[r2SCAN+rVV10] Sc3Co2Al4 in P-6: DOS within ~0.4 eV of EF = 0.480 states/eV per atom, spin polarization near EF = -5.51 %, largest local magnetic moment (spin contribution) = 0.719 μB
[GGA-PBEsol] NbMo2(110) slab in I4/mmm, tetragonal, 9.0 Å film: surface energy = 2.94 J/m2
[r²SCAN] Ti2AlN in P63/mmc, Ag substituting for Al, 12.5% Ag: DOS within ~0.4 eV of EF = 0.442 states/eV per atom
[r²SCAN] ordered ZnSe0.5Te0.5 in I-42m, tetragonal: electron effective mass = 0.12 m_0
[HSE] La3CuSnS7 in P6_3, hexagonal, chlorine-for-sulfur substitution (site 3 of 3), 1 in 28: computed max. energy gap near EF = 2.220 eV, computed energy gap between occupied and unoccupied states = 0.000 eV
[OFR2] Rh6Al2B in Fm-3m, cubic, indium-for-aluminum substitution, 1 in 8: DOS within ~0.4 eV of EF = 0.755 states/eV per atom
[r2SCAN+rVV10] ReO2F3 in P2_1/c, monoclinic, molybdenum-for-rhenium substitution, 1 in 8 (remark: doubtful): substitutional energy = 0.52 eV
[GGA-PBEsol] Cs2TaOCl5 in I4mm, tetragonal, neutral interstitial cesium, 36-atom cell, from the pure elements: defect formation energy = -0.92 eV
[PBEsol+D3(BJ)] CePdIn4 in Cmcm, orthorhombic: DOS within ~0.4 eV of EF = 1.639 states/eV per atom, largest local magnetic moment (spin contribution) = 0.776 μB
[PET-OMAD-S (machine-learned potential)] YSc2InC in P4/mmm, tetragonal: c44 = 66.67 GPa, ν (Hill average) = 0.178, longitudinal acoustic velocity (polycrystalline average) = 6.132 km/s, transverse sound velocity vt of the polycrystalline aggregate = 3.839 km/s, Debye temperature derived from elastic moduli = 464.7 K
[r²SCAN] Ti2Ir5Rh in I4/mmm: volume = 14.3 Å^3/atom
[GGA-PBEsol] ordered Sn0.25Ge0.75(110) slab in I-42d, tetragonal, 6.3 Å film, hydrogen-capped: E_vac − E_CBM = 3.59 eV
[HSE] Mg2Zn3S5 in I-4m2, (100) surface, 7.7 Å film: computed E_gap = 3.84 eV
[HSE] Al2B4N5As in Cm, monoclinic, neutral nitrogen monovacancy (site 1 of 5), 24-atom cell, from the pure elements (remark: doubtful: it includes the strain energy of another functional's geometry): defect formation energy = 4.12 eV
[HSE] LaSeF(11-20) slab in P6_3/mmc, hexagonal, 8.4 Å film: ionization energy = 5.53 eV
[r²SCAN] YVO4 in C2/c, Ta substituting for Y, 1 in 4: lattice parameter a = 7.006 Å, length of lattice vector b = 10.96 Å, lattice parameter c = 4.959 Å, mean dopant–neighbour distance over the 8 closest atoms = 2.142 Å, lattice volume change on a per-atom basis = -4.468 %